According to r²SCAN+rVV10 with HSE06 band edges, the Se_Cd defect in Cd₃HgSe₄ (P-43m, #215) (at the defect's most favorable μ limit) has a formation energy for EF in the middle of the band gap of 1.50 eV.